DFT results

* bare W(110), surface W atom (bonded to H and 10 W; level with the adsorbate-free surface's top heavy atom; one of 2 alike) beside the adsorbed product of the step SiH3(NiPr2) → SiH3* + NiPr2*, coverage 0.88 per nm²: r²SCAN+rVV10 (remark: the product may have lower forms) bond length W-H 2.08 Å, shortest bond length W-W 2.65 Å, longest bond length W-W 3.13 Å